Simulation summary

Calculations on Sc3HfZr2Ni6 (C2/m) (biaxially strained by +1% in the (001) plane) with r2SCAN meta-GGA yield an a-axis lattice constant of 9.123 Å, a b-axis length of 6.361 Å, a lattice parameter c of 7.042 Å, a mass density of 7.323 g/cm^3, a ⟨dNN⟩ of 2.665 Å and a minimum first-shell distance around Hf of 2.671 Å.